Formula, Space group, Case, Method, Net spin moment of the cell [μB], Largest spin moment on one atom [μB]
Co3Se4O10Cl2, "C2/m, No. 12", "neutral V_{Se} center, 38-atom supercell", r2SCAN+rVV10, 20, 2.828
Ba2SrNBi, "P2/m, No. 10", "Ge_{Bi} center, 1 of 6 replaced", PBE0, 1, 0.457